First-principles data

* asymmetric 54.0° grain boundary (-2 -11 8)/(-4 -1 2) (Σ63) in bcc Mo: LAK + Landauer transport (remark: the same calculation in r2SCAN missed its lab check) area-normalized resistance 0.867 fΩ m², mean electron reflectance with the (-2 -11 8) grain as the incident side 49.5 %, mean electron reflectance with the (-4 -1 2) grain as the incident side 50.4 %, area-normalized Landauer conductance 0.5760 ×10¹⁵ S/m²
* W/W via interface, bcc (110) on both sides, with 12.3 F atoms/nm² at the interface, listed from the bottom up, close-packed rows parallel: LAK + Landauer transport (remark: the same calculation in r2SCAN missed its lab check on sharp joins of pure metals; an idealized interface) area-normalized resistance 3.54 fΩ m², mean electron reflectance 71.1 %, area-normalized Landauer conductance 0.2010 ×10¹⁵ S/m²
* asymmetric 44.4° grain boundary (1 -11 5)/(-1 -1 1) (Σ21) in fluorite CoSi2: PBEsol + Landauer transport (remark: the same calculation in r2SCAN missed its lab check on pure metals' clean boundaries; a form of nearly equal energy has another resistance) area-normalized resistance 3.06 fΩ m², mean electron reflectance with the (1 -11 5) grain as the incident side 71.2 %, mean electron reflectance with the (-1 -1 1) grain as the incident side 71.9 %, area-normalized Landauer conductance 0.2342 ×10¹⁵ S/m²
* fcc Ir(111)/H/fcc Ir(111) junction with 6.9 H atoms per nm², listed from the bottom up, close-packed rows parallel, the two leads aligned: PBEsol + Landauer transport (remark: the same calculation in r2SCAN missed its lab check on sharp joins of pure metals; an idealized interface) area-normalized resistance 0.134 fΩ m², mean electron reflectance 20.4 %, area-normalized Landauer conductance 1.523 ×10¹⁵ S/m²
* Al (fcc) GB Σ9 (111)/(-1-15) (asymmetric tilt about [1-10]): LAK + Landauer transport (remark: the same calculation in r2SCAN missed its lab check) area-normalized resistance 0.316 fΩ m², mean electron reflectance with the (111) grain as the incident side 29.0 %, mean electron reflectance with the (-1-15) grain as the incident side 32.2 %, area-normalized Landauer conductance 0.9681 ×10¹⁵ S/m²
* the hcp Ru(0001) / Pd3Si-terminated Fe2P-type Pd2Si(0001) junction, listed from the bottom up, matched at 16:3 surface cells, strained by up to 1.8%, each crystal's close-packed rows turned from the last one's by 21°: LAK + Landauer transport (remark: the same calculation in r2SCAN missed its lab check on sharp joins of pure metals; an idealized interface; may not be converged) area-normalized resistance 2.36 fΩ m², R̄ (incident from bottom Ru) 83.7 %, mean electron reflection probability for incidence from the upper Pd2Si 44.5 %, area-normalized Landauer conductance 0.2712 ×10¹⁵ S/m²
* Σ55 (9-52)[11-2] symmetric tilt grain boundary in bcc Ta: LAK + Landauer transport (remark: the same calculation in r2SCAN missed its lab check; may depend on the cell's size) area-normalized resistance 1.26 fΩ m², mean electron reflectance 67.4 %, area-normalized Landauer conductance 0.5372 ×10¹⁵ S/m²
* Al-enriched APB on (1 1 1) with fault vector 1/2[1 -1 1] in CsCl-type NiAl: r2SCAN + Landauer transport (remark: this method missed its lab check on pure metals' clean boundaries) area-normalized resistance 0.277 fΩ m², mean electron reflectance 23.0 %, area-normalized Landauer conductance 0.8309 ×10¹⁵ S/m²
* (102)[010] symmetric tilt grain boundary in θ-CuAl2: LAK + Landauer transport (remark: the same calculation in r2SCAN missed its lab check on pure metals' clean boundaries; may include another fault beside the boundary) area-normalized resistance 0.848 fΩ m², mean electron reflectance 46.3 %, area-normalized Landauer conductance 0.5460 ×10¹⁵ S/m²
* the fcc Cu(001) / 3.5 O atoms per nm² / fcc Cu(001) junction, listed from the bottom up, close-packed rows parallel: PBEsol + Landauer transport (remark: the same calculation in r2SCAN missed its lab check on sharp joins of pure metals; an idealized interface) area-normalized resistance 0.482 fΩ m², mean electron reflectance 34.9 %, area-normalized Landauer conductance 0.7246 ×10¹⁵ S/m²
* the bcc Mo(110) / D022 Al3Nb(112) junction, listed from the bottom up, matched at 12:3 surface cells, strained by up to 0.7%, close-packed rows parallel: LAK + Landauer transport (remark: the same calculation in r2SCAN missed its lab check on sharp joins of pure metals; an idealized interface; sensitive to the cell, as the crystal has few channels) area-normalized resistance 9.64 fΩ m², R̄ (incident from bottom Mo) 94.1 %, mean electron reflection probability for incidence from the upper Al3Nb 33.6 %, area-normalized Landauer conductance 0.06620 ×10¹⁵ S/m²
* Σ7 (21-30)[0001] symmetric tilt grain boundary in hcp Re: r2SCAN + Landauer transport (remark: this method missed its lab check) area-normalized resistance 1.07 fΩ m², mean electron reflectance 54.5 %, area-normalized Landauer conductance 0.5068 ×10¹⁵ S/m²
* CsCl-type RuAl (-1 1 11)/(-7 7 5) asymmetric tilt GB (θ = 55.9° about [110]): PBEsol + Landauer transport (remark: the same calculation in r2SCAN missed its lab check on pure metals' clean boundaries; a form of nearly equal energy has another resistance) area-normalized resistance 1.13 fΩ m², mean electron reflectance with the (-1 1 11) grain as the incident side 58.6 %, mean electron reflectance with the (-7 7 5) grain as the incident side 61.5 %, area-normalized Landauer conductance 0.5314 ×10¹⁵ S/m²
* Σ5 (430)/(100)[001] asymmetric tilt grain boundary in fcc Au: r2SCAN + Landauer transport (remark: this method missed its lab check) area-normalized resistance 0.279 fΩ m², mean electron reflectance with the (430) grain as the incident side 21.2 %, mean electron reflectance with the (100) grain as the incident side 18.4 %, area-normalized Landauer conductance 0.7084 ×10¹⁵ S/m²
* the (107)[010] symmetric tilt grain boundary in C11b WSi2: PBEsol + Landauer transport (remark: the same calculation in r2SCAN missed its lab check on pure metals' clean boundaries; sensitive to the cell, as the crystal has few channels) area-normalized resistance 9.00 fΩ m², mean electron reflectance 59.7 %, area-normalized Landauer conductance 0.06631 ×10¹⁵ S/m²
* Ni substituting for Si at the asymmetric 104° grain boundary (2 -3 5)/(-1 0 -1) in MnP-type NiSi, lowest arrangement found, 6.33 antisite atoms per nm²: PBEsol + Landauer transport (remark: the same calculation in r2SCAN missed its lab check on pure metals' clean boundaries; may depend on the cell's size; may not be converged) area-normalized resistance 2.61 fΩ m², mean electron reflectance with the (2 -3 5) grain as the incident side 59.8 %, mean electron reflectance with the (-1 0 -1) grain as the incident side 62.8 %, area-normalized Landauer conductance 0.2349 ×10¹⁵ S/m²
* Ti/Rh interphase boundary with (0001)_hcp and (111)_fcc contact planes, listed from the bottom up, matched at 13:16 surface cells, strained by up to 0.8%, each crystal's close-packed rows turned from the last one's by 14°: r2SCAN + Landauer transport (remark: this method missed its lab check; an idealized interface; may not be converged) area-normalized resistance 2.45 fΩ m², R̄ (incident from bottom Ti) 56.9 %, average electron reflection coefficient, incident from the top Rh 86.8 %, area-normalized Landauer conductance 0.2935 ×10¹⁵ S/m²
* the (20-23) twin boundary in WC-type TaN: PBEsol + Landauer transport (remark: the same calculation in r2SCAN missed its lab check on pure metals' clean boundaries; a lower structure may exist; sensitive to the cell, as the crystal has few channels) area-normalized resistance 125 fΩ m², mean electron reflectance 82.5 %, area-normalized Landauer conductance 0.006606 ×10¹⁵ S/m²
* the asymmetric 21.8° grain boundary (1 -5 3)/(1 -17 5) (Σ21) in fluorite NiSi2: LAK + Landauer transport (remark: the same calculation in r2SCAN missed its lab check on pure metals' clean boundaries) area-normalized resistance 3.67 fΩ m², mean electron reflectance with the (1 -5 3) grain as the incident side 66.1 %, mean electron reflectance with the (1 -17 5) grain as the incident side 64.6 %, area-normalized Landauer conductance 0.1779 ×10¹⁵ S/m²